AlB<sub>3</sub>N<sub>4</sub> [P-6m2] was studied in PBE+D3(BJ), where its unit-cell parameter a equals 2.706 angstrom, its lattice parameter c equals 13.02 angstrom, its volumetric mass density equals 2.321 g/cm3 and its avg. NN distance r<sub>NN</sub> equals 1.563 angstrom.

Within DFT-LDA, InTe [R3m] (on the lattice of InSe) is found to have a lowest zone-center optical phonon frequency (negative if imaginary) of 37.62 cm-1.

Within DFT (PBEsol), BiPb<sub>2</sub>TaO<sub>6</sub> [Pmm2] is found to have a formation enthalpy of -1.71 eV per atom.

Within PBEsol+D3, MgZnCl<sub>4</sub> [C2/m] (ε<sub>biax</sub> = +1.6% in the (100) plane) is found to have a calculated energy gap of 4.44 eV.

Within r2SCAN meta-GGA, Na<sub>2</sub>YAgBr<sub>6</sub> [Fm-3m] is found to have a formation enthalpy of -1.62 eV per atom.

Pb<sub>3</sub>Zr<sub>2</sub>S<sub>7</sub> [I4/mmm] was studied in DFT (PBE), where its lowest zone-center optical phonon frequency (negative if imaginary) equals -99.80 cm-1.

Re<sub>2</sub>Se<sub>3</sub>Te [P3m1] was studied in rev-vdW-DF2, where its calculated energy gap equals 0.00 eV.

MnMoN2 [P-6m2] (on the lattice of WMoN2) was studied in PW91, where its DOS within ~0.2 eV of E<sub>F</sub> equals 0.829 states/eV per atom, its average v<sub>F</sub> equals 1.654 10⁵ m/s, its spin polarization around the Fermi energy equals 12.65 % and its maximum site-projected spin moment equals 3.658 μ_B.

Within DFT (PBE), Si<sub>2</sub>GeO<sub>6</sub> [C222] (uniaxial [100] strain of +2%) is found to have a calculated direct gap E<sub>g</sub>,dir of 4.762 eV.

NaGa<sub>4</sub> [I4/mmm] (uniaxial [001] strain of +1%) was studied in DFT (PBEsol), where its lowest zone-center optical phonon frequency (negative if imaginary) equals 58.74 cm-1.

Within PET-OMat-S (machine-learned potential), GaAlAsSb [R3m] (+2% biaxial strain in the (0001) plane) is found to have an average volume per atom of 27.9 A^3/atom.

VO<sub>2</sub> (vanadium dioxide) [P4<sub>2</sub>/mnm] (with the lattice vectors of SnO<sub>2</sub>) was studied in DFT-LDA, where its avg. NN distance r<sub>NN</sub> equals 2.030 angstrom and its mean bond length between the V site and its 6 nearest neighbours equals 2.052 angstrom.

Within rev-vdW-DF2, NiSBr [Pmmn] is found to have an average volume per atom of 19.9 A^3/atom.

pyrite-type magnesium ditelluride [Pa-3] ((111) biaxial strain, ε<sub>∥</sub> = +3%, ε<sub>⊥</sub> = 0) was studied in DFT-LDA (remark: doubtful), where its hole effective mass m<sub>h</sub>* harmonically averaged over directions equals 0.461 m_e.

A two-dimensional crystal of GaTe (gallium telluride) was studied in DFT-LDA, where its ionisation energy equals 5.52 eV.

Zn4GeSiO8 [P3m1] was studied in DFT (PBEsol), where its unit-cell parameter a equals 5.986 angstrom, its lattice parameter c equals 4.935 angstrom, its volumetric mass density equals 5.316 g/cm3 and its avg. NN distance r<sub>NN</sub> equals 1.816 angstrom.

A two-dimensional crystal of HfS<sub>2</sub> (hafnium disulfide) was studied in DFT-LDA, where its m<sub>e</sub>* equals 0.39 m_e.

Within DFT (PBEsol), HfCoNiSi<sub>2</sub> [I-4m2] (ε<sub>biax</sub> = +2.4% in the (110) plane) is found to have a unit-cell parameter a of 3.709 angstrom, a lattice parameter c of 9.885 angstrom, a volumetric mass density of 8.612 g/cm3, an avg. NN distance r<sub>NN</sub> of 2.375 angstrom, a smallest first-neighbour distance of silicon of 2.263 angstrom and a longest center-to-vertex distance in the Si coordination polyhedron of 2.347 angstrom.

HfVO<sub>4</sub> [Cmmm] (ε<sub>biax</sub> = +1.5% in the (001) plane) was studied in DFT (PBEsol), where its DOS within ~0.2 eV of E<sub>F</sub> equals 0.629 states/eV per atom, its spin polarization around the Fermi energy equals 100 %, its maximum site-projected spin moment equals 1.022 μ_B and its mean in-plane stress σ<sub>∥</sub> (positive = tensile) equals 4.724 GPa.

HfZrNi<sub>2</sub>Sn<sub>2</sub> [R3m] (uniaxial [0001] strain of -1%) was studied in GW (G0W0 from PBE), where its calculated direct gap E<sub>g</sub>,dir equals 1.127 eV.

Ti<sub>3</sub>MoN<sub>2</sub> [Imm2] was studied in DFT-LDA, where its unit-cell parameter a equals 4.110 angstrom, its b equals 4.115 angstrom, its lattice parameter c equals 8.471 angstrom, its volumetric mass density equals 6.203 g/cm3 and its avg. NN distance r<sub>NN</sub> equals 1.998 angstrom.

Within DFT (PBEsol), SnSi<sub>2</sub>CGe<sub>2</sub> [Imm2] is found to have a unit-cell parameter a of 3.616 angstrom, a b of 3.837 angstrom, a lattice parameter c of 16.45 angstrom, a volumetric mass density of 4.835 g/cm3 and an avg. NN distance r<sub>NN</sub> of 2.226 angstrom.

GaN [Fm-3m] (on the lattice of AlN) was studied in DFT (PBEsol), where its Voigt–Reuss–Hill shear modulus equals 229.5 GPa, its aggregate Young's modulus Y (VRH) equals 578.0 GPa, its elastic modulus C<sub>11</sub> equals 665.8 GPa, its elastic modulus C<sub>12</sub> equals 266.7 GPa and its elastic modulus C<sub>44</sub> equals 252.0 GPa. Experiment gives unstrained GaN (P63mc) a shear modulus of 118 GPa. Experiment gives unstrained GaN (hexagonal, P63mc) a Young's modulus of 305 GPa (Voigt average of measured single-crystal stiffnesses).

Al<sub>2</sub>NP [P3m1] (ε<sub>biax</sub> = -2.4% in the (0001) plane) was studied in DFT (PBEsol), where its strain energy per atom equals 11.70 meV/atom and its mean in-plane stress σ<sub>∥</sub> (positive = tensile) equals -5.471 GPa.